[r2SCAN+SOC] Heusler VNi2Ga, W dopant on a vanadium site (W_V), 1 in every 8 substituted: ΔE_sub = 1.2 eV
[r²SCAN] Ti2Sn [P63/mmc], Lu dopant on a Sn site (Lu_Sn), 1 in every 12 substituted: ΔE_sub = 2.3 eV
[GGA-PBEsol] powellite (calcium molybdate), Te dopant on a Ca site (Te_Ca), 1 in every 8 substituted (remark: doubtful: the cell isn't fully relaxed): ΔE_sub = 8.6 eV
[r2SCAN+rVV10] FrRbMnF5 [Pmmm], Ge dopant on a Mn site (Ge_Mn), 1 in every 4 substituted: ΔE_sub = 1.5 eV
[r2SCAN+rVV10] SbTe [P-3m1], Sn substituting for Sb (site 1 of 3), 1 in 24: ΔE_sub = -0.4 eV
[PET-OMat-S+D3(BJ) (machine-learned potential)] MgTe (magnesium telluride) [R-3m], Bi dopant on a Mg site (Bi_Mg), 1 in every 14 substituted: ΔE_sub = 2.6 eV
[r²SCAN] cubic double perovskite strontium aluminum tantalate, Mo dopant on an Al site (Mo_Al), 1 in every 4 substituted: ΔE_sub = 4.6 eV
[r²SCAN] InGaS3 [P61], Se dopant on a S site (Se_S) (site 2 of 3), 1 in every 18 substituted: ΔE_sub = 0.2 eV
[GGA-PBEsol] ordered TiPdNiIn0.5Al0.5 [P-4m2], Ag dopant on a Pd site (Ag_Pd), 1 in every 8 substituted: ΔE_sub = 1.4 eV
[GGA-PBEsol] ordered In0.625Ga0.375As [Pmm2], P dopant on an As site (P_As) (site 1 of 6), 1 in every 16 substituted (remark: doubtful): ΔE_sub = -0.1 eV
[HSE] wolframite-type gallium tantalate, Bi dopant on a Ga site (Bi_Ga), 1 in every 4 substituted: ΔE_sub = 3.2 eV
[PET-OMat-S (machine-learned potential)] MnFeGe [Pmmn], Os dopant on a Fe site (Os_Fe), 1 in every 8 substituted: ΔE_sub = 0.8 eV
[r²SCAN] FePt5 [P-62m], Ni dopant on a Fe site (Ni_Fe), 1 in every 6 substituted: ΔE_sub = 1.0 eV
[PBEsol+D3(BJ)] In2Al3BAs6 [Cm], Ga dopant on an In site (Ga_In) (site 2 of 2), 1 in every 6 substituted (remark: doubtful: it includes the strain energy of another functional's geometry): ΔE_sub = -0.4 eV
[r2SCAN+rVV10] hexagonal yttrium indium oxide [P63cm], S dopant on an O site (S_O) (site 3 of 4), 1 in every 18 substituted: ΔE_sub = 3.7 eV
[PET-MAD-S 1.6 (machine-learned potential)] Al3B3P4As2 [Cm], Ga dopant on a B site (Ga_B) (next to 1 As and 3 P), 1 in every 6 substituted: ΔE_sub = -1.2 eV
[r2SCAN+D3(BJ)] Bi2Ti4O11 (bismuth tetratitanate) [P-1], Se dopant on an O site (Se_O) (site 5 of 6), 1 in every 22 substituted: ΔE_sub = 5.3 eV
[BEEF-vdW] GeCu2O4 [C2/c], Pb dopant on a Ge site (Pb_Ge), 1 in every 4 substituted (remark: doubtful: it includes the strain energy of another functional's geometry): ΔE_sub = 2.5 eV
[GGA-PBEsol] Pd2Cu2Sn [C2/m], Pt dopant on a Pd site (Pt_Pd), 1 in every 12 substituted: ΔE_sub = 0.1 eV
[r2SCAN+rVV10] Li2ZnGeSe4 [Pc], Cd substituting for Li (site 1 of 2), 1 in 8: ΔE_sub = 2.2 eV
[r2SCAN+rVV10] HHgOF [P212121], Sb substituting for Hg, 1 in 8: ΔE_sub = -1.3 eV
[r2SCAN+rVV10] TaNi6Zn [P4/mmm], Nb dopant on a Ta site (Nb_Ta), 1 in every 4 substituted (remark: doubtful: it includes the strain energy of another functional's geometry): ΔE_sub = 0.3 eV
[HSE] NbAuAl [P-6m2], Ga substituting for Al, 1 in 12 (remark: doubtful: it includes the strain energy of another functional's geometry): ΔE_sub = 0.2 eV
[r²SCAN] orthorhombic Pt3Si, Sb dopant on a Si site (Sb_Si), 1 in every 8 substituted: ΔE_sub = 2.0 eV